SiO2 on (001) silicon (model 4), Si atom (bonded to 4 Si at 2.35 to 2.36 Å; 9.0 Å into the Si from the interface) in a stack by PBEsol ΔSCF on HSE06 geometries (remark: atoms' shifts narrowly missed their lab check; one small model of the interface; the frozen core made Si's shifts 12% too large in test molecules) => ΔEB(Si 2p) referenced to the average line position inside the silicon 0.00 eV, initial-state contribution to the Si 2p core-level shift relative to the mean line inside the Si 0.00 eV, final-state (relaxation) component of the Si 2p chemical shift referenced to the mean peak position inside the silicon 0.00 eV